Simulation summary

When an O vacancy (2.0 Å into the amorphous HfO2 from the electrode's outer plane; nearest its centre are N at 1.2 Å, O at 1.8 Å and Ta at 2.0 Å) in a stack of sandwich of non-crystalline HfO2 between TaN(001) slabs (oxygen content raised by 4.8 atoms per nm²) is calculated with PBEsol on r2SCAN geometries (remark: atoms' shifts narrowly missed their lab check; one small model of the interface; the stack has a lower, rebuilt form; includes a wider rearrangement of the stack; atoms move off their sites; a lower structure may be missing), the defect-induced initial-state Ta 4f CLS of a single atom at 3.5 Å from the centre of the defect is -0.10 eV, the defect-induced initial-state N 1s CLS of a single atom at 3.5 Å from the centre of the defect is -0.05 eV, the defect-induced initial-state Hf 4f CLS of a single atom at 3.5 Å from the centre of the defect is 0.47 eV, the defect-induced initial-state O 1s CLS of a single atom at 3.5 Å from the centre of the defect is 0.14 eV and the defect-induced initial-state O 1s CLS of a single atom at 3.6 Å from the centre of the defect is -0.07 eV. When gaseous Ti2(OiPr)6Cl2 in the saturated vapor over solid Ti2(OiPr)6Cl2 (molecular crystal, space group P43212, 4 formula units per primitive cell) is calculated with r2SCAN-D4//rev-vdW-DF2 (remark: the same calculation in rev-vdW-DF2 missed its lab check on differences between like compounds; melting and decomposition are ignored; this method overstates metal-organics' vapor pressures, on average over tenfold; a very soft mode may overstate the entropy and pressure), the molar fraction at a saturation vapour pressure of 1 Torr is 0.00022.